First-principles data

compound  method  remark  migration barrier of the Ga interstitial or interstitialcy (along [1-20]) [eV]
Ga grain-boundary diffusion in fcc Al along the Σ5 (210)[001] symmetric tilt boundary  r2SCAN meta-GGA  this method missed its lab check; may depend on the cell's width  0.76